DFT results

Calculations on hexagonal Th₃NbSn₅ (space group P6₃/mcm) with DFT-r2SCAN yield an E_f of -0.6 eV/atom. Calculations on CuTa3S6 (space group P6322) with r2SCAN+rVV10 yield an E_f of -1.1 eV/atom. Calculations on hexagonal ZrTiTaB₆ (space group P-6m2) with DFT-r2SCAN yield an E_f of -1.0 eV/atom. Calculations on Mn2BeAs2 (space group P42/nmc) with DFT-r2SCAN yield an E_f of -0.3 eV/atom.